{"compound": "amorphous HfO2 on amorphous InGaZnO4", "system": "O vacancy (charge +2; 5.2 Å into the amorphous InGaZnO4 from the interface; nearest its centre are In at 2.1 Å, O at 2.2 Å and O at 2.4 Å) in a stack", "method": "PBEsol on HSE06 geometries", "remark": "atoms' shifts narrowly missed their lab check; one small model of the interface; includes a wider rearrangement of the stack; atoms move off their sites", "O 1s ΔBE due to the defect (initial state, single atom, r = 2.7 Å from the defect centre) [eV]": 0.58, "O 1s ΔBE due to the defect (initial state, single atom, r = 2.8 Å from the defect centre) [eV]": 0.72, "Ga 2p ΔBE due to the defect (initial state, single atom, r = 2.9 Å from the defect centre) [eV]": -0.14, "O 1s ΔBE due to the defect (initial state, single atom, r = 3.1 Å from the defect centre) [eV]": 0.26, "O 1s ΔBE due to the defect (initial state, single atom, r = 3.3 Å from the defect centre) [eV]": 0.43, "O 1s ΔBE due to the defect (initial state, single atom, r = 3.5 Å from the defect centre) [eV]": 0.31}
{"compound": "(001)-oriented monoclinic HfO₂ on amorphous SiO₂", "system": "interstitial H (charge -1; 1.2 Å into the monoclinic HfO2 from the interface; nearest its centre are H at 0.0 Å, Hf at 2.0 Å and Hf at 2.0 Å) in a stack", "method": "PBEsol on HSE06 geometries", "remark": "atoms' shifts narrowly missed their lab check; one small model of the interface", "defect-induced O 1s XPS binding energy shift in the initial-state approximation for the one atom of the higher-valued of 2 types located 3.7 Å from the center of the defect [eV]": -0.27, "O 1s ΔBE due to the defect (initial state, single atom, r = 3.8 Å from the defect centre) [eV]": -0.42, "O 1s ΔBE due to the defect (initial state, single atom, r = 3.9 Å from the defect centre) [eV]": -0.42}
{"compound": "W(110)/m-HfO₂(010)/W(110) stack with 5.6 extra O atoms per nm²", "system": "interstitial O (1.5 Å into the monoclinic HfO2(010) from the electrode's outer plane; nearest its centre are O at 0.0 Å, Hf at 2.0 Å and W at 2.0 Å) in a stack", "method": "PBEsol on r2SCAN geometries", "remark": "atoms' shifts narrowly missed their lab check; one small model of the interface", "O 1s ΔBE due to the defect (initial state, single atom, r = 2.8 Å from the defect centre) [eV]": -0.03, "O 1s ΔBE due to the defect (initial state, single atom, r = 2.9 Å from the defect centre) [eV]": -0.05, "W 4f ΔBE due to the defect (initial state, single atom, r = 3.1 Å from the defect centre) [eV]": -0.02, "W 4f ΔBE due to the defect (initial state, single atom, r = 3.2 Å from the defect centre) [eV]": -0.01, "O 1s ΔBE due to the defect (initial state, single atom, r = 3.2 Å from the defect centre) [eV]": 0.12, "Hf 4f ΔBE due to the defect (initial state, single atom, r = 3.3 Å from the defect centre) [eV]": 0.03}
{"compound": "relaxed Si₀.₅Ge₀.₅(001) capped with SiO₂", "system": "Ge dangling bond (backed by two Si and one Ge) (charge +1; 1.7 Å into the Si0.5Ge0.5 from the interface; nearest its centre are Ge at 0.0 Å, Si at 2.4 Å and Ge at 2.4 Å) in a stack", "method": "PBEsol on HSE06 geometries", "remark": "atoms' shifts narrowly missed their lab check; one small model of the interface; the alloy is an ordered stand-in", "O 1s ΔBE due to the defect (initial state, single atom, r = 3.2 Å from the defect centre) [eV]": 0.38, "Si 2p ΔBE due to the defect (initial state, single atom, r = 3.2 Å from the defect centre) [eV]": 0.50, "defect-induced initial-state Si 2p binding-energy shift averaged over 2 atoms 3.7 Å from the defect center [eV]": 0.32, "O 1s ΔBE due to the defect (initial state, single atom, r = 3.7 Å from the defect centre) [eV]": 0.22, "Ge 2p ΔBE due to the defect (initial state, single atom, r = 3.8 Å from the defect centre) [eV]": 0.33, "Si 2p ΔBE due to the defect (initial state, single atom, r = 3.8 Å from the defect centre) [eV]": 0.36}